Computed values

formula  symmetry  case  method  remark  theoretical smallest direct gap [eV]
PbSnS2 (100)  C2/m, monoclinic  d_slab = 14.4 Å  PBE  doubtful: the gap is so narrow that the bands may be crossed or inverted  0.150